DFT results

SevenNet-l3i5 (machine-learned potential) predicts that a N substitutional on O in monoclinic BaH4O2Br2 [C2/c] (substituted fraction x = 1/16) has a substitution energy of 4.05 eV. DFT (PBEsol) gives the tetragonal CoBaGe (100) surface [P4/nmm] (14.0 Å thick film) a density of states within about 0.2 eV of the Fermi energy of 0.861 states/eV per atom, a spin polarisation in the vicinity of the Fermi level of 0.31 % and a largest local spin magnetic moment μ_spin of 0.017 μ_B. r2SCAN+D3(BJ) predicts that an ultrathin sheet of monoclinic In2Sb2S3Te3 [Pm] (1 layer thick) has a density of states within about 0.2 eV of the Fermi energy of 0.237 states/eV per atom. HISS predicts that the hexagonal PtHfGe (10-10) surface [P-62m] (17.4 Å thick film) (remark: doubtful: it includes the strain energy of another functional's geometry) has a specific surface energy of 2.41 J m-2. hybrid DFT (HSE06) predicts that a neutral Ba self-interstitial in hexagonal SnAl5CaBa4 [P-6m2] (vs. pure elements, 33 atoms/cell) (remark: doubtful: it includes the strain energy of another functional's geometry) has a formation energy E_f of 2.42 eV. DFT (PBEsol) predicts that orthorhombic CoTiAs [Pnma] has a unit-cell parameter a of 6.147 Å, a unit-cell edge length b of 3.661 Å and a cell length c of 6.967 Å. PET-MAD-S 1.6+D3(BJ) (machine-learned potential) gives a Hg substitutional on Ag in chalcopyrite GaAgSe2 (substituted fraction x = 1/10) a substitution energy of 0.38 eV. SevenNet-0 (machine-learned potential) gives Au substituting for Pd (site 1 of 2) in Pd2In [Pnma] (1 in 16) a substitution energy of 0.36 eV. DFT (PBEsol) gives the (10-11) surface of HfCu2 [P6/mmm] (20.1 Å film) a computed band-gap energy of 0.00 eV. BEEF-vdW predicts that the monoclinic Sn2PtLa2 (010) surface [C2/m] (4.6 Å thick film) has a density of states within about 0.2 eV of the Fermi energy of 0.785 states/eV per atom. HISS predicts that the orthorhombic ZnSiO3 (010) surface [Pnc2] (3.6 Å thick film) has an IP of 7.85 eV. TM predicts that a (110) slab of ZnAu2Ni (thickness ≈ 8 Å, Ag substituted for the outermost Au) has a density of states within about 0.2 eV of the Fermi energy of 0.502 states/eV per atom. DFT (LDA) gives a neutral In self-interstitial in trigonal TiCdInCl6 [P312] (27-atom simulation cell) a computed largest E_g near the Fermi energy of 1.620 eV and a computed electronic gap between occupied and empty levels of 0.000 eV. DFT (r2SCAN) predicts that a Cr substitutional on Ta in hexagonal Ta2N [P-31m] (substituted fraction x = 1/18) has a substitution energy of 1.39 eV. PET-OMAD-S (machine-learned potential) predicts that orthorhombic Sn2GaPd3Sr3 [Amm2] has a G_H of 26.64 GPa, a VRH-averaged elastic modulus E of 70.00 GPa, a max. Γ phonon freq. (computed cell) of 162.7 cm-1, a mixing energy relative to SrPdGa and SrPdSn in the P-62m structure of 6.622 meV atom⁻¹, a Poisson's ratio (Voigt–Reuss–Hill average) of 0.314 and a longitudinal wave velocity of the polycrystalline aggregate of 3.704 km s⁻¹. DFT (LDA) gives a Rh substitutional on Cd in cinnabar-type CdTe [P3121] (substituted fraction x = 1/12) a computed electronic gap between occupied and empty levels of 0.000 eV. hybrid DFT (HSE06) gives a Pb substitutional on As in tetragonal RhLaAsO [P4/nmm] (substituted fraction x = 1/8) a density of states within about 0.4 eV of the Fermi energy of 0.301 states/eV per atom. SCAN predicts that the tetragonal Al2Ru (101) surface [I4/mmm] (14.6 Å thick film) has a workfunction of 4.40 eV. DFT (r2SCAN) predicts that a Ru substitutional on Si in akimotoite (MgSiO3) (substituted fraction x = 1/14) has a unit-cell parameter a of 4.766 Å, a cell length c of 13.58 Å, a mean distance between the dopant and its 6 nearest neighbours of 1.971 Å and a relative change in mean atomic volume of 1.601 %. SCAN predicts that tetragonal Al2Ir3Ta [P4/mmm] has a density of states within about 0.4 eV of the Fermi energy of 0.287 states/eV per atom. HISS predicts that a (100) slab of La3B2N4 (thickness ≈ 7 Å, Y substituted for the outermost La) has a computed band-gap energy of 0.00 eV. GFN1-xTB (tight binding) gives rhombohedral SnGe4Si9 [R3m] a density of states within about 0.4 eV of the Fermi energy of 0.116 states/eV per atom. PET-OMat-S (machine-learned potential) gives NiAu2Sn4 [C2/m] (remark: without LO-TO splitting) a highest Γ-point phonon frequency of 193 cm-1. DFT (PBEsol) predicts that tetragonal AlNi12As3 [P4/mmm] has a unit-cell parameter a of 3.532 Å and a cell length c of 14.14 Å.